1. AlHfMo (Imma), (110) face: r2SCAN electron work function 3.9 eV